Crystal; Symmetry; Method; Near-Fermi-level density of states (DOS, window half-width ≈ 0.4 eV) [states/eV per atom]
Hf2Zr2CN3; Cmmm; PBE+SOC; 0.280